Relaxed structures from a DFT study of the etch step (*N)2ZrF2 + HF(g) + H2O(g) → (*N)ZrF3 + *NH + H2O(g) (HF breaking the Zr-N back bond, with H2O as the proton's relay; once the site has reacted with 1 HF; Zr in place of the reacting Si atom; the site also has a dative bond to *NH; the site also has a dative bond to *NH2) on β-Si3N4(0001) with 6.0 NH2 and 6.0 NH per nm²

They can include metastable forms, forms that only their symmetry keeps from distorting, and reference structures, such as a clean host or a free molecule. Many lattices were held, and may come from another functional. Learned potentials proposed many of the starting structures, and made any amorphous part.

A slab (3 F, 47 H, 68 N, 1 O, 44 Si and 1 Zr atoms), relaxed in r2SCAN+rVV10 with the first 60 atoms held:
164
Lattice="13.1581 0 0 -6.5791 11.3953 0 0 0 25" pbc="T T F"
H 10.907 0.976 6
H 6.859 1.361 6
H 1.971 1.461 6
H 4.328 4.775 6
H 0.28 5.159 6
H 8.55 5.26 6
H -2.251 8.573 6
H 6.859 8.958 6
H 1.971 9.058 6
H 4.546 1.866 6.36
H -0.657 2.727 6.36
H 9.269 3.005 6.359
H -2.033 5.664 6.36
H 5.922 6.525 6.36
H 2.689 6.803 6.359
H 4.546 9.463 6.36
H -0.657 10.323 6.36
H -3.89 10.602 6.359
N 8.772 0 7.197
Si 10.487 0.212 7.197
Si 7.731 1.379 7.197
Si 1.52 2.207 7.197
N -0.203 2.392 7.197
N 4.609 2.426 7.197
N 8.752 2.779 7.197
N 2.193 3.798 7.197
Si 3.908 4.011 7.197
Si 1.152 5.177 7.197
Si 8.099 6.006 7.197
N -1.97 6.225 7.197
N 6.376 6.191 7.197
N 2.173 6.577 7.197
N -4.386 7.597 7.197
Si -2.672 7.809 7.197
Si 7.731 8.975 7.197
Si 1.52 9.804 7.197
N -0.203 9.989 7.197
N 4.609 10.023 7.197
N -4.406 10.375 7.197
N 4.386 0 8.649
N 10.985 1.02 8.649
N 1.97 1.372 8.649
N 6.783 1.406 8.649
Si 5.059 1.591 8.649
Si -1.152 2.42 8.649
Si 9.251 3.586 8.649
N -2.193 3.799 8.649
N 4.406 4.818 8.649
N 0.203 5.205 8.649
N 8.549 5.171 8.649
Si -1.52 5.389 8.649
Si 5.427 6.218 8.649
Si 2.672 7.384 8.649
N 4.386 7.597 8.649
N -2.173 8.617 8.649
N 1.97 8.969 8.649
N 6.782 9.003 8.649
Si 5.059 9.188 8.649
Si -1.152 10.017 8.649
Si -3.908 11.183 8.649
N 8.775 0.019 10.131
Si 10.497 0.211 10.112
Si 7.731 1.405 10.11
Si 1.513 2.196 10.121
N -0.221 2.41 10.107
N 4.608 2.41 10.093
N 8.749 2.811 10.106
Si 3.914 4.001 10.114
Si 1.16 5.181 10.114
Si 8.076 5.999 10.104
N -1.943 6.218 10.095
N 6.355 6.186 10.097
N 2.175 6.591 10.096
N 8.771 7.58 10.13
Si -2.665 7.794 10.1
Si 7.741 8.961 10.086
Si 1.521 9.814 10.101
N -0.202 9.974 10.082
N 4.623 10.022 10.093
N -4.361 10.319 10.054
N 2.196 3.792 10.151
N 1.954 1.277 11.48
Si 5.056 1.56 11.535
Si -1.194 2.437 11.538
Si 2.672 7.421 11.545
Si 5.076 9.186 11.545
Si -1.136 9.972 11.538
Si -3.859 11.161 11.461
N 11.008 1 11.589
N 6.782 1.454 11.571
Si 9.226 3.636 11.564
N 10.945 3.828 11.622
N 4.417 4.78 11.586
N 0.236 5.195 11.591
N 8.508 5.206 11.58
Si -1.489 5.403 11.561
Si 5.403 6.205 11.559
N 4.391 7.604 11.593
N -2.173 8.592 11.555
N 1.967 8.995 11.554
N 6.813 9.062 11.56
N -2.156 11.355 11.58
N 4.357 2.34 12.901
N 8.744 2.749 12.947
N -2.031 6.263 12.934
N 6.411 6.309 12.935
N 2.207 6.55 12.933
N -0.153 9.995 12.926
N 4.58 10.033 12.937
Si 10.463 0.185 13.043
Si 7.726 1.375 13.029
N -0.26 2.499 13.026
Si 8.096 6.078 13.03
Si -2.661 7.841 13.045
Si 7.783 9.053 12.979
Si 1.536 9.804 13.044
N -4.347 10.438 12.954
N 8.761 0.008 13.134
Si 3.899 4.009 13.076
Si 1.195 5.184 13.066
N -4.387 7.672 13.188
H -0.347 3.44 13.435
N 2.212 3.835 13.351
Zr 1.884 1.758 13.504
H -2.423 5.632 13.633
H -3.542 10.301 13.572
H -0.561 10.584 13.647
H -0.822 1.965 13.697
H 9.462 2.787 13.666
H 2.882 6.693 13.682
H 5.922 6.826 13.678
H 4.435 9.369 13.706
H 4.687 1.906 13.761
N 6.742 1.364 14.444
H 5.525 5.063 14.418
N 0.132 5.156 14.424
N 8.654 5.253 14.438
N -2.211 8.701 14.443
N 10.913 0.975 14.513
N 4.633 4.595 14.503
H -0.548 5.892 14.545
N 1.855 9.025 14.536
N 6.855 9.283 14.506
H 6.531 10.256 14.513
H 8.302 4.321 14.607
H 1.412 8.116 14.611
F 0.581 0.768 14.742
H 5.963 8.622 14.705
H -1.253 8.924 14.657
H 6.34 2.219 14.808
F 4.819 7.904 14.789
H 2.809 8.918 14.87
H 11.804 0.761 14.952
F 3.114 1.101 14.983
H 7.037 0.76 15.199
H 10.179 1.006 15.207
H 4.058 5.079 15.177
H -2.837 8.848 15.224
H 0.557 4.879 15.299
H 8.645 5.805 15.287
H 7.537 9.257 15.277
H -3.956 11.05 15.835
O -4.124 10.179 16.258
H -4.201 10.372 17.196

A slab (3 F, 47 H, 68 N, 1 O, 44 Si and 1 Zr atoms), relaxed in r2SCAN+rVV10 with the first 60 atoms held:
164
Lattice="13.1581 0 0 -6.5791 11.3953 0 0 0 25" pbc="T T F"
H 10.907 0.976 6
H 6.859 1.361 6
H 1.971 1.461 6
H 4.328 4.775 6
H 0.28 5.159 6
H 8.55 5.26 6
H -2.251 8.573 6
H 6.859 8.958 6
H 1.971 9.058 6
H 4.546 1.866 6.36
H -0.657 2.727 6.36
H 9.269 3.005 6.359
H -2.033 5.664 6.36
H 5.922 6.525 6.36
H 2.689 6.803 6.359
H 4.546 9.463 6.36
H -0.657 10.323 6.36
H -3.89 10.602 6.359
N 8.772 0 7.197
Si 10.487 0.212 7.197
Si 7.731 1.379 7.197
Si 1.52 2.207 7.197
N -0.203 2.392 7.197
N 4.609 2.426 7.197
N 8.752 2.779 7.197
N 2.193 3.798 7.197
Si 3.908 4.011 7.197
Si 1.152 5.177 7.197
Si 8.099 6.006 7.197
N -1.97 6.225 7.197
N 6.376 6.191 7.197
N 2.173 6.577 7.197
N -4.386 7.597 7.197
Si -2.672 7.809 7.197
Si 7.731 8.975 7.197
Si 1.52 9.804 7.197
N -0.203 9.989 7.197
N 4.609 10.023 7.197
N -4.406 10.375 7.197
N 4.386 0 8.649
N 10.985 1.02 8.649
N 1.97 1.372 8.649
N 6.783 1.406 8.649
Si 5.059 1.591 8.649
Si -1.152 2.42 8.649
Si 9.251 3.586 8.649
N -2.193 3.799 8.649
N 4.406 4.818 8.649
N 0.203 5.205 8.649
N 8.549 5.171 8.649
Si -1.52 5.389 8.649
Si 5.427 6.218 8.649
Si 2.672 7.384 8.649
N 4.386 7.597 8.649
N -2.173 8.617 8.649
N 1.97 8.969 8.649
N 6.782 9.003 8.649
Si 5.059 9.188 8.649
Si -1.152 10.017 8.649
Si -3.908 11.183 8.649
N 8.776 0.015 10.129
Si 10.498 0.21 10.112
Si 7.733 1.401 10.107
Si 1.513 2.195 10.124
N -0.222 2.408 10.11
N 4.613 2.413 10.092
N 8.75 2.807 10.102
N 2.194 3.792 10.147
Si 3.911 4.001 10.112
Si 1.159 5.182 10.114
Si 8.075 5.997 10.105
N -1.948 6.218 10.095
N 6.354 6.189 10.099
N 2.175 6.591 10.097
N 8.77 7.579 10.132
Si -2.667 7.793 10.098
Si 7.743 8.963 10.085
Si 1.521 9.811 10.103
N -0.203 9.975 10.082
N 4.624 10.02 10.094
N -4.357 10.319 10.057
N 1.954 1.277 11.482
Si 5.063 1.568 11.536
Si -1.194 2.433 11.542
Si 5.075 9.186 11.548
Si -1.137 9.978 11.538
Si -3.855 11.167 11.463
N 11.006 0.997 11.589
N 6.789 1.449 11.568
Si 9.226 3.628 11.56
N 10.943 3.823 11.618
N 4.408 4.788 11.58
N 0.229 5.198 11.586
N 8.505 5.197 11.579
Si -1.494 5.398 11.559
Si 5.398 6.207 11.558
Si 2.667 7.418 11.551
N 4.387 7.605 11.603
N -2.173 8.595 11.554
N 1.958 8.99 11.557
N 6.813 9.061 11.56
N -2.153 11.363 11.583
N 4.386 2.364 12.894
N 8.756 2.735 12.944
N -2.045 6.25 12.934
N 6.405 6.3 12.932
N 2.2 6.547 12.937
N -0.165 9.991 12.932
N 4.585 10.033 12.94
Si 10.46 0.18 13.041
Si 7.729 1.366 13.024
N -0.283 2.498 13.047
Si 8.089 6.06 13.033
Si -2.668 7.831 13.027
Si 7.796 9.049 12.965
Si 1.526 9.796 13.049
N -4.338 10.433 12.954
Si 3.885 4.018 13.062
Si 1.189 5.179 13.059
N 2.18 11.392 13.131
N -4.391 7.659 13.177
N 2.197 3.826 13.323
H -0.36 3.445 13.446
Zr 1.855 1.754 13.516
H 9.491 2.752 13.648
H -2.455 5.625 13.63
H -3.547 10.298 13.594
H -0.56 10.604 13.642
H -0.868 1.978 13.711
H 2.907 6.618 13.669
H 5.915 6.757 13.702
H 4.4 9.38 13.707
H 4.633 1.896 13.763
N 6.748 1.339 14.44
N 0.122 5.146 14.416
N 8.629 5.238 14.448
N -2.24 8.726 14.435
N 10.906 0.974 14.511
H 8.338 4.269 14.502
N 4.501 4.759 14.468
H -0.564 5.879 14.528
N 1.839 9.02 14.541
N 6.903 9.285 14.529
H 5.462 5.021 14.619
H 1.442 8.088 14.588
H -1.263 8.911 14.62
F 0.557 0.669 14.701
H 5.937 8.813 14.662
H 6.831 10.306 14.686
H 6.323 2.185 14.796
F 4.727 8.051 14.93
H 2.79 8.946 14.894
H 11.788 0.726 14.951
F 3.093 1.336 15.011
H 7.072 0.757 15.201
H 10.17 1.016 15.203
H 4.01 4.577 15.33
H 0.55 4.888 15.295
H 8.32 5.726 15.286
H -2.72 8.438 15.278
H 7.472 8.889 15.28
H 5.738 7.24 15.89
O 6.572 6.864 16.283
H 6.371 6.71 17.209

A slab (2 F, 44 H, 68 N, 44 Si and 1 Zr atoms), relaxed in r2SCAN+rVV10 with the first 60 atoms held:
159
Lattice="13.1581 0 0 -6.5791 11.3953 0 0 0 25" pbc="T T F"
H 10.907 0.976 6
H 6.859 1.361 6
H 1.971 1.461 6
H 4.328 4.775 6
H 0.28 5.159 6
H 8.55 5.26 6
H -2.251 8.573 6
H 6.859 8.958 6
H 1.971 9.058 6
H 4.546 1.866 6.36
H -0.657 2.727 6.36
H 9.269 3.005 6.359
H -2.033 5.664 6.36
H 5.922 6.525 6.36
H 2.689 6.803 6.359
H 4.546 9.463 6.36
H -0.657 10.323 6.36
H -3.89 10.602 6.359
N 8.772 0 7.197
Si 10.487 0.212 7.197
Si 7.731 1.379 7.197
Si 1.52 2.207 7.197
N -0.203 2.392 7.197
N 4.609 2.426 7.197
N 8.752 2.779 7.197
N 2.193 3.798 7.197
Si 3.908 4.011 7.197
Si 1.152 5.177 7.197
Si 8.099 6.006 7.197
N -1.97 6.225 7.197
N 6.376 6.191 7.197
N 2.173 6.577 7.197
N -4.386 7.597 7.197
Si -2.672 7.809 7.197
Si 7.731 8.975 7.197
Si 1.52 9.804 7.197
N -0.203 9.989 7.197
N 4.609 10.023 7.197
N -4.406 10.375 7.197
N 4.386 0 8.649
N 10.985 1.02 8.649
N 1.97 1.372 8.649
N 6.783 1.406 8.649
Si 5.059 1.591 8.649
Si -1.152 2.42 8.649
Si 9.251 3.586 8.649
N -2.193 3.799 8.649
N 4.406 4.818 8.649
N 0.203 5.205 8.649
N 8.549 5.171 8.649
Si -1.52 5.389 8.649
Si 5.427 6.218 8.649
Si 2.672 7.384 8.649
N 4.386 7.597 8.649
N -2.173 8.617 8.649
N 1.97 8.969 8.649
N 6.782 9.003 8.649
Si 5.059 9.188 8.649
Si -1.152 10.017 8.649
Si -3.908 11.183 8.649
N 8.775 0.011 10.128
Si 10.495 0.209 10.11
Si 7.734 1.397 10.105
Si 1.512 2.193 10.126
N -0.223 2.409 10.108
N 4.615 2.414 10.093
N 8.749 2.805 10.1
N 2.193 3.791 10.145
Si 3.909 3.999 10.108
Si 1.161 5.181 10.111
Si 8.077 6.001 10.099
N -1.948 6.222 10.091
N 6.354 6.184 10.098
N 2.179 6.591 10.098
N 8.77 7.58 10.126
Si -2.67 7.798 10.096
Si 7.741 8.965 10.096
Si 1.519 9.809 10.102
N -0.204 9.978 10.083
N 4.621 10.017 10.1
N -4.357 10.322 10.06
N 1.948 1.28 11.487
Si 5.065 1.571 11.539
Si -1.202 2.439 11.534
N -2.178 8.605 11.547
Si -1.142 9.985 11.537
Si -3.869 11.164 11.477
N 10.984 1.015 11.579
N 6.789 1.441 11.563
Si 9.225 3.627 11.556
N 10.94 3.831 11.617
N 4.398 4.793 11.575
N 0.224 5.195 11.579
N 8.514 5.197 11.567
Si -1.497 5.405 11.553
Si 5.406 6.199 11.558
Si 2.673 7.413 11.555
N 4.396 7.6 11.632
N 1.966 8.986 11.556
N 6.822 9.048 11.568
Si 5.093 9.185 11.552
N -2.161 11.369 11.599
N 4.431 2.392 12.899
N 8.739 2.746 12.943
N -2.032 6.268 12.927
N 6.423 6.262 12.934
N 2.19 6.539 12.942
N -0.155 9.985 12.922
N 4.598 10.061 12.924
Si 10.459 0.195 13.036
Si 7.721 1.37 13.022
N -0.301 2.494 13.043
Si 3.866 4.017 13.048
Si 8.117 6.07 13.013
Si -2.671 7.846 13.022
Si 7.749 9.053 13.038
Si 1.536 9.804 13.036
N -4.377 10.455 12.974
N 8.759 0.006 13.137
Si 1.176 5.165 13.051
N -4.385 7.664 13.174
N 2.184 3.811 13.314
H -0.372 3.441 13.445
Zr 1.814 1.729 13.531
H -2.427 5.635 13.622
H 2.945 6.506 13.627
H 6.026 6.879 13.638
H -3.593 10.326 13.622
H -0.554 10.575 13.647
H -0.896 1.979 13.703
H 9.455 2.791 13.662
H 4.561 1.876 13.765
H 4.783 9.548 13.779
N 6.754 1.326 14.445
N 4.454 4.844 14.442
N 0.111 5.133 14.411
N 8.673 5.238 14.424
N -2.232 8.739 14.426
N 10.92 0.953 14.517
H 5.445 5.029 14.52
H -0.55 5.887 14.534
N 1.879 9.045 14.535
N 6.785 9.083 14.481
H 8.316 4.306 14.584
H 1.712 8.048 14.58
H -1.256 8.891 14.641
F 0.549 0.747 14.778
H 6.257 2.136 14.784
H 6.635 10.037 14.806
H 11.816 0.736 14.947
F 3.118 1.374 14.996
H 2.745 9.273 15.002
H 7.082 0.751 15.208
H 10.191 1.055 15.209
H 7.232 8.571 15.233
H 4.06 4.511 15.313
H 0.545 4.86 15.283
H 8.671 5.782 15.277
H -2.771 8.547 15.258

A slab (3 F, 47 H, 68 N, 1 O, 44 Si and 1 Zr atoms), relaxed in r2SCAN+rVV10 with the first 60 atoms held:
164
Lattice="13.1581 0 0 -6.5791 11.3953 0 0 0 25" pbc="T T F"
H 10.907 0.976 6
H 6.859 1.361 6
H 1.971 1.461 6
H 4.328 4.775 6
H 0.28 5.159 6
H 8.55 5.26 6
H -2.251 8.573 6
H 6.859 8.958 6
H 1.971 9.058 6
H 4.546 1.866 6.36
H -0.657 2.727 6.36
H 9.269 3.005 6.359
H -2.033 5.664 6.36
H 5.922 6.525 6.36
H 2.689 6.803 6.359
H 4.546 9.463 6.36
H -0.657 10.323 6.36
H -3.89 10.602 6.359
N 8.772 0 7.197
Si 10.487 0.212 7.197
Si 7.731 1.379 7.197
Si 1.52 2.207 7.197
N -0.203 2.392 7.197
N 4.609 2.426 7.197
N 8.752 2.779 7.197
N 2.193 3.798 7.197
Si 3.908 4.011 7.197
Si 1.152 5.177 7.197
Si 8.099 6.006 7.197
N -1.97 6.225 7.197
N 6.376 6.191 7.197
N 2.173 6.577 7.197
N -4.386 7.597 7.197
Si -2.672 7.809 7.197
Si 7.731 8.975 7.197
Si 1.52 9.804 7.197
N -0.203 9.989 7.197
N 4.609 10.023 7.197
N -4.406 10.375 7.197
N 4.386 0 8.649
N 10.985 1.02 8.649
N 1.97 1.372 8.649
N 6.783 1.406 8.649
Si 5.059 1.591 8.649
Si -1.152 2.42 8.649
Si 9.251 3.586 8.649
N -2.193 3.799 8.649
N 4.406 4.818 8.649
N 0.203 5.205 8.649
N 8.549 5.171 8.649
Si -1.52 5.389 8.649
Si 5.427 6.218 8.649
Si 2.672 7.384 8.649
N 4.386 7.597 8.649
N -2.173 8.617 8.649
N 1.97 8.969 8.649
N 6.782 9.003 8.649
Si 5.059 9.188 8.649
Si -1.152 10.017 8.649
Si -3.908 11.183 8.649
N 8.778 0.01 10.117
Si 10.498 0.207 10.108
Si 7.741 1.395 10.099
Si 1.508 2.192 10.126
N -0.225 2.41 10.112
N 4.616 2.415 10.092
N 8.749 2.807 10.101
N 2.192 3.789 10.147
Si 3.905 3.997 10.094
Si 1.155 5.181 10.112
Si 8.078 6.001 10.102
N -1.947 6.223 10.094
N 6.354 6.179 10.098
N 2.176 6.586 10.096
N 8.768 7.581 10.12
Si -2.672 7.799 10.096
Si 7.736 8.967 10.103
Si 1.52 9.809 10.101
N -0.205 9.978 10.086
N 4.62 10.017 10.098
N -4.36 10.327 10.065
N 1.948 1.289 11.495
Si 5.081 1.564 11.529
Si -1.211 2.441 11.535
Si 2.672 7.412 11.549
N -2.184 8.607 11.548
N 1.971 8.986 11.55
Si -1.138 9.979 11.546
Si -3.868 11.168 11.482
N 10.983 1.015 11.577
N 6.798 1.432 11.554
Si 9.217 3.629 11.561
N 10.933 3.834 11.622
N 4.394 4.793 11.564
N 0.222 5.184 11.583
N 8.499 5.197 11.576
Si -1.501 5.408 11.561
Si 5.402 6.21 11.552
N 4.393 7.598 11.599
N 6.818 9.053 11.575
Si 5.087 9.184 11.554
N -2.159 11.37 11.607
N 4.488 2.404 12.895
N 8.734 2.742 12.948
N -2.039 6.272 12.935
N 2.2 6.529 12.925
N -0.153 9.975 12.935
N 4.57 10.033 12.931
Si 10.461 0.177 13.03
Si 7.729 1.354 13.012
Si 3.829 3.975 12.972
Si 8.095 6.074 13.024
N 6.387 6.247 12.954
Si -2.694 7.847 13.02
Si 1.543 9.79 13.041
N -4.389 10.485 12.989
N -0.323 2.492 13.059
Si 1.18 5.175 13.054
N -4.406 7.669 13.142
Si 7.739 9.069 13.06
N 2.185 11.392 13.107
N 2.18 3.801 13.319
H -0.364 3.447 13.446
Zr 1.755 1.699 13.54
H -2.454 5.648 13.63
H -3.599 10.324 13.626
H -0.534 10.601 13.641
H 4.499 1.849 13.747
H -0.957 2.011 13.719
H 9.464 2.763 13.657
H 2.77 6.767 13.741
H 5.965 6.84 13.667
H 4.973 9.622 13.776
N 6.761 1.266 14.436
H 5.595 4.716 14.398
N 0.123 5.138 14.416
N 8.645 5.253 14.44
N -2.285 8.762 14.419
N 10.922 0.959 14.503
H 8.355 4.286 14.516
N 4.576 4.669 14.479
H -0.567 5.868 14.525
N 1.867 9.027 14.537
N 6.81 9.168 14.492
H -1.317 8.943 14.642
H 1.362 8.16 14.674
F 0.543 0.739 14.824
H 6.255 2.059 14.797
H 4.28 5.723 14.761
H 2.829 8.848 14.808
H 11.804 0.693 14.937
H 6.818 10.084 14.929
F 3.116 1.486 14.993
F 4.083 7.005 15.091
H 7.139 0.707 15.19
H 10.189 0.991 15.199
H 6.868 8.425 15.183
H -2.83 8.554 15.245
H 4.32 4.058 15.255
H 0.555 4.884 15.295
H 8.389 5.752 15.287
H 5.436 6.95 15.947
O 6.35 6.784 16.303
H 6.29 6.97 17.244

A slab (2 F, 44 H, 68 N, 44 Si and 1 Zr atoms), relaxed in r2SCAN+rVV10 with the first 60 atoms held:
159
Lattice="13.1581 0 0 -6.5791 11.3953 0 0 0 25" pbc="T T F"
H 10.907 0.976 6
H 6.859 1.361 6
H 1.971 1.461 6
H 4.328 4.775 6
H 0.28 5.159 6
H 8.55 5.26 6
H -2.251 8.573 6
H 6.859 8.958 6
H 1.971 9.058 6
H 4.546 1.866 6.36
H -0.657 2.727 6.36
H 9.269 3.005 6.359
H -2.033 5.664 6.36
H 5.922 6.525 6.36
H 2.689 6.803 6.359
H 4.546 9.463 6.36
H -0.657 10.323 6.36
H -3.89 10.602 6.359
N 8.772 0 7.197
Si 10.487 0.212 7.197
Si 7.731 1.379 7.197
Si 1.52 2.207 7.197
N -0.203 2.392 7.197
N 4.609 2.426 7.197
N 8.752 2.779 7.197
N 2.193 3.798 7.197
Si 3.908 4.011 7.197
Si 1.152 5.177 7.197
Si 8.099 6.006 7.197
N -1.97 6.225 7.197
N 6.376 6.191 7.197
N 2.173 6.577 7.197
N -4.386 7.597 7.197
Si -2.672 7.809 7.197
Si 7.731 8.975 7.197
Si 1.52 9.804 7.197
N -0.203 9.989 7.197
N 4.609 10.023 7.197
N -4.406 10.375 7.197
N 4.386 0 8.649
N 10.985 1.02 8.649
N 1.97 1.372 8.649
N 6.783 1.406 8.649
Si 5.059 1.591 8.649
Si -1.152 2.42 8.649
Si 9.251 3.586 8.649
N -2.193 3.799 8.649
N 4.406 4.818 8.649
N 0.203 5.205 8.649
N 8.549 5.171 8.649
Si -1.52 5.389 8.649
Si 5.427 6.218 8.649
Si 2.672 7.384 8.649
N 4.386 7.597 8.649
N -2.173 8.617 8.649
N 1.97 8.969 8.649
N 6.782 9.003 8.649
Si 5.059 9.188 8.649
Si -1.152 10.017 8.649
Si -3.908 11.183 8.649
N 8.775 0.011 10.127
Si 10.495 0.209 10.109
Si 7.734 1.397 10.104
Si 1.512 2.193 10.126
N -0.223 2.409 10.109
N 4.614 2.414 10.092
N 8.749 2.805 10.1
N 2.193 3.792 10.145
Si 3.909 4 10.107
Si 1.16 5.182 10.111
Si 8.077 6.001 10.099
N -1.948 6.222 10.092
N 6.354 6.184 10.098
N 2.179 6.591 10.098
N 8.77 7.58 10.125
Si -2.67 7.798 10.096
Si 7.741 8.965 10.097
Si 1.519 9.809 10.102
N -0.204 9.977 10.083
N 4.621 10.017 10.1
N -4.358 10.322 10.06
N 1.949 1.282 11.487
Si 5.066 1.571 11.538
Si -1.203 2.44 11.533
N -2.178 8.605 11.548
Si -1.141 9.984 11.538
Si -3.868 11.166 11.476
N 10.982 1.016 11.579
N 6.79 1.441 11.562
Si 9.225 3.628 11.556
N 10.939 3.832 11.618
N 4.399 4.792 11.575
N 0.224 5.195 11.579
N 8.513 5.198 11.568
Si -1.497 5.406 11.554
Si 5.406 6.199 11.558
Si 2.674 7.413 11.554
N 4.397 7.599 11.63
N 1.969 8.986 11.556
N 6.822 9.047 11.57
Si 5.093 9.185 11.552
N -2.16 11.369 11.599
N 4.433 2.392 12.898
N 8.738 2.746 12.943
N -2.032 6.269 12.928
N 6.422 6.262 12.935
N 2.192 6.538 12.94
N -0.154 9.984 12.923
N 4.597 10.06 12.925
Si 10.459 0.194 13.036
Si 7.722 1.37 13.021
N -0.302 2.493 13.043
Si 3.866 4.015 13.046
Si 1.177 5.164 13.05
Si 8.116 6.071 13.014
Si -2.672 7.847 13.023
Si 7.752 9.057 13.039
Si 1.538 9.804 13.036
N -4.376 10.459 12.973
N 8.76 0.006 13.134
N -4.386 7.665 13.174
N 2.183 3.809 13.313
H -0.371 3.44 13.444
Zr 1.812 1.729 13.531
H -2.427 5.636 13.624
H 2.942 6.508 13.629
H 6.019 6.874 13.641
H -3.591 10.329 13.621
H -0.549 10.581 13.645
H -0.9 1.981 13.703
H 9.455 2.791 13.663
H 4.554 1.872 13.763
H 4.839 9.574 13.783
N 6.754 1.322 14.443
N 4.45 4.839 14.443
N 0.114 5.134 14.412
N 8.669 5.239 14.425
N -2.235 8.743 14.426
N 10.922 0.953 14.516
H 5.441 5.019 14.528
H -0.547 5.888 14.537
N 1.878 9.044 14.535
N 6.792 9.106 14.484
H 8.311 4.307 14.585
H 1.688 8.051 14.581
H -1.261 8.902 14.64
F 0.548 0.742 14.778
H 6.247 2.127 14.78
H 6.682 10.064 14.818
H 11.818 0.73 14.943
F 3.117 1.379 14.997
H 2.763 9.242 14.981
H 7.086 0.75 15.207
H 10.195 1.046 15.209
H 7.204 8.565 15.234
H 4.05 4.504 15.311
H 0.548 4.859 15.283
H 8.668 5.783 15.278
H -2.774 8.551 15.259

A slab (3 F, 47 H, 68 N, 1 O, 44 Si and 1 Zr atoms), relaxed in r2SCAN+rVV10 with the first 60 atoms held:
164
Lattice="13.1581 0 0 -6.5791 11.3953 0 0 0 25" pbc="T T F"
H 10.907 0.976 6
H 6.859 1.361 6
H 1.971 1.461 6
H 4.328 4.775 6
H 0.28 5.159 6
H 8.55 5.26 6
H -2.251 8.573 6
H 6.859 8.958 6
H 1.971 9.058 6
H 4.546 1.866 6.36
H -0.657 2.727 6.36
H 9.269 3.005 6.359
H -2.033 5.664 6.36
H 5.922 6.525 6.36
H 2.689 6.803 6.359
H 4.546 9.463 6.36
H -0.657 10.323 6.36
H -3.89 10.602 6.359
N 8.772 0 7.197
Si 10.487 0.212 7.197
Si 7.731 1.379 7.197
Si 1.52 2.207 7.197
N -0.203 2.392 7.197
N 4.609 2.426 7.197
N 8.752 2.779 7.197
N 2.193 3.798 7.197
Si 3.908 4.011 7.197
Si 1.152 5.177 7.197
Si 8.099 6.006 7.197
N -1.97 6.225 7.197
N 6.376 6.191 7.197
N 2.173 6.577 7.197
N -4.386 7.597 7.197
Si -2.672 7.809 7.197
Si 7.731 8.975 7.197
Si 1.52 9.804 7.197
N -0.203 9.989 7.197
N 4.609 10.023 7.197
N -4.406 10.375 7.197
N 4.386 0 8.649
N 10.985 1.02 8.649
N 1.97 1.372 8.649
N 6.783 1.406 8.649
Si 5.059 1.591 8.649
Si -1.152 2.42 8.649
Si 9.251 3.586 8.649
N -2.193 3.799 8.649
N 4.406 4.818 8.649
N 0.203 5.205 8.649
N 8.549 5.171 8.649
Si -1.52 5.389 8.649
Si 5.427 6.218 8.649
Si 2.672 7.384 8.649
N 4.386 7.597 8.649
N -2.173 8.617 8.649
N 1.97 8.969 8.649
N 6.782 9.003 8.649
Si 5.059 9.188 8.649
Si -1.152 10.017 8.649
Si -3.908 11.183 8.649
N 8.776 0.014 10.125
Si 10.497 0.207 10.109
Si 7.735 1.398 10.106
Si 1.509 2.192 10.125
N -0.224 2.409 10.11
N 4.611 2.414 10.096
N 8.751 2.806 10.104
Si 3.906 3.999 10.097
Si 1.156 5.182 10.114
Si 8.081 6.002 10.098
N -1.943 6.221 10.096
N 6.358 6.18 10.092
N 2.175 6.587 10.095
N 8.77 7.581 10.113
Si -2.67 7.797 10.095
Si 7.738 8.965 10.102
Si 1.519 9.812 10.101
N -0.205 9.986 10.085
N 4.622 10.02 10.095
N -4.361 10.327 10.065
N 2.192 3.79 10.15
N 1.949 1.288 11.494
Si 5.067 1.567 11.537
Si -1.204 2.436 11.537
Si 5.407 6.217 11.543
Si 2.673 7.417 11.545
N -2.178 8.609 11.542
Si 5.092 9.184 11.547
Si -1.142 9.984 11.541
Si -3.875 11.161 11.487
N 10.996 1.003 11.585
N 6.788 1.443 11.566
Si 9.221 3.631 11.563
N 10.939 3.829 11.628
N 4.397 4.799 11.565
N 0.231 5.188 11.591
N 8.511 5.2 11.568
Si -1.494 5.406 11.563
N 4.393 7.604 11.588
N 1.959 8.987 11.55
N 6.818 9.055 11.571
N -2.166 11.37 11.609
N 4.438 2.396 12.911
N -2.026 6.277 12.934
N 6.408 6.265 12.927
N 2.211 6.538 12.928
N -0.162 9.981 12.932
N 4.555 10.029 12.924
Si 10.454 0.18 13.036
Si 7.721 1.366 13.029
N -0.292 2.492 13.043
N 8.728 2.752 12.954
Si 3.846 4.006 12.996
Si 8.105 6.088 13.007
Si -2.687 7.852 13.015
Si 1.532 9.796 13.038
N -4.396 10.481 12.997
N 8.755 0.001 13.117
Si 1.187 5.188 13.066
N -4.394 7.674 13.115
Si 7.731 9.065 13.07
H -0.352 3.442 13.439
N 2.197 3.822 13.351
Zr 1.806 1.719 13.53
H -2.444 5.651 13.624
H -3.603 10.327 13.632
H -0.894 1.99 13.71
H 9.453 2.782 13.667
H 2.831 6.766 13.711
H 5.932 6.792 13.665
H -0.565 10.574 13.653
H 4.657 1.899 13.769
H 4.581 9.447 13.755
H 5.651 4.76 14.279
N 4.64 4.754 14.441
N 0.125 5.152 14.424
N 8.659 5.275 14.428
N -2.287 8.754 14.423
N 10.919 0.961 14.506
N 6.762 1.295 14.46
H -0.569 5.878 14.528
N 1.837 9.017 14.534
H 8.348 4.329 14.595
H 4.437 5.851 14.646
H 1.333 8.141 14.625
N 6.911 9.161 14.556
H -1.327 8.913 14.69
F 0.566 0.805 14.82
F 4.401 7.204 14.775
H 2.789 8.826 14.83
H 11.804 0.708 14.938
H 6.359 2.098 14.923
H 6.224 8.486 14.875
H 6.688 10.099 14.868
F 3.124 1.34 15.035
H 7.089 0.638 15.158
H 10.189 1.011 15.204
H -2.891 8.613 15.222
H 4.464 4.192 15.286
H 0.55 4.895 15.304
H 8.623 5.83 15.274
H 4.098 2.119 16.097
O 4.75 2.751 16.477
H 4.626 2.725 17.43
